Computed values

## HgMgS4Se2Zn4 in #8
DFT (r2SCAN) results
formation energy from the elements: -0.91 eV/atom

## ordered KCl0.5Br0.5 in #166
DFT (LDA) results
formation energy from the elements: -2.05 eV/atom

## As3Ga6N2P in #1
DFT (PBEsol) results
formation energy from the elements: -0.32 eV/atom

## GeN4SiSn in #11
PET-OMat-S (machine-learned potential) results
formation energy from the elements: -0.28 eV/atom

## ordered In0.375Al0.625As in #38
PET-OMAD-S (machine-learned potential) results
formation energy from the elements: -0.33 eV/atom

## Ge2SbGaTe4Se in P3m1
DFT (LDA) results
remark: doubtful: it includes the strain energy of another functional's geometry
formation energy from the elements: -0.09 eV/atom

## MnFePdPt5 in Amm2
DFT (PBE) results
formation energy from the elements: -0.27 eV/atom

## Br2ITl3 in #187
PET-MAD-S 1.6 (machine-learned potential) results
formation energy from the elements: -1.00 eV/atom

## zinc-blende gallium antimonide
DFT (LDA) results
remark: doubtful: it includes the strain energy of another functional's geometry
formation energy from the elements: -0.09 eV/atom
experimental value: formation enthalpy = -41.8 kJ/mol (298 K)

## wurtzite silicon carbide
PET-MAD-S 1.6 (machine-learned potential) results
formation energy from the elements: -0.33 eV/atom
experimental value: SiC (phase not stated): formation enthalpy = -0.338 eV/atom (298 K)

## HfN6Ti3Zr2 in #12
PET-OMAD-S (machine-learned potential) results
formation energy from the elements: -1.91 eV/atom

## GeTiO3 in R-3
WC results
remark: doubtful: it includes the strain energy of another functional's geometry
formation energy from the elements: -2.33 eV/atom

## AgCd5In2 in #139
SevenNet-0 (machine-learned potential) results
formation energy from the elements: 0.02 eV/atom

## ordered W0.25Mo0.75Se0.75S0.75Te0.5 in #6
DFT (LDA) results
remark: doubtful: it includes the strain energy of another functional's geometry
formation energy from the elements: -0.71 eV/atom

## HfN6Zr5 in #187
DFT (PBEsol) results
formation energy from the elements: -1.93 eV/atom

## FeNiPt in #156
PET-OMat-S (machine-learned potential) results
formation energy from the elements: -0.07 eV/atom